With HSE06, we obtain for BaCaSn (Pnma) a volume of 38.3 Å³ per atom.

Calculations on Sr3Ag6Sn5 (Immm) with r2SCAN+rVV10 yield a shear modulus of 26 GPa and a Young's modulus of 69 GPa.

With HSE06, we obtain for pyroxene-type BiGaO<sub>3</sub> a complexity factor of the electrons in HSE06 of 1, an electron mass in HSE06, in the lightest direction of 0.36 mₑ, an electron mass in HSE06, in the heaviest direction of 0.42 mₑ, a least vertical distance from the electrons' band to the next, near its edge, in HSE06 of 1.47 eV, an assured complexity factor of the electrons in HSE06 of 1 and an assured density-of-states mass of the electrons in HSE06 of 0.38 mₑ.

Calculations on SrMn<sub>4</sub>O<sub>8</sub> (C2/m) with Boltzmann equation in r2SCAN yield a share of the lattice thermal conductivity that is tunnelling between modes at 300 K by the Boltzmann equation in r2SCAN of 4.05 % and a mean width of the phonons, as a share of their frequency, at 300 K by the Boltzmann equation in r2SCAN of 1.37 %.

Calculations on spinel CdCo<sub>2</sub>O<sub>4</sub> with r²SCAN yield a bulk modulus of 210 GPa.

Calculations on Cs<sub>3</sub>Bi (P6<sub>3</sub>/mmc) (non-spin-polarized) with r²SCAN yield a density of 4.28 g/cm³ and a cohesive energy of 1.58 eV/atom. In the lab, Cs3Bi (cubic, Fd-3m) shows a density of 5.01 g/cm³ (calculated density).

With the Bethe-Salpeter equation for an X-ray absorption spectrum (on r2SCAN's bands), we obtain for YAB (YAl<sub>3</sub>(BO<sub>3</sub>)<sub>4</sub>) (element: O, site: O1) (remark: at one of O's 3 sites) a cross-section at the first peak of the O K edge by the Bethe-Salpeter equation of 0.91 Mb.

Calculations on Na<sub>3</sub>YSi<sub>6</sub>O<sub>15</sub> (C2/m) with r²SCAN yield a bulk modulus of 72 GPa.